Calculated properties

SevenNet-l3i5 (machine-learned potential) predicts that a (11-20) slab of trigonal Ni2LaMgSi2 (P-3m1) (4.1-Å-thick slab) has a γ_surf of 1.06 J/m².
r2SCAN gives a (11-20) slab of rhombohedral Al6Ag (R-3m) (7.2-Å-thick slab) a γ_surf of 1.01 J/m².
EAM (force field) predicts that a (11-20) slab of trigonal Cu2Ag3Co (P3m1) (6.8-Å-thick slab) has a γ_surf of 1.26 J/m².
PBEsol gives the (11-20) surface of HgSbAs (P3m1) (21.8 Å film) a γ_surf of 0.43 J/m².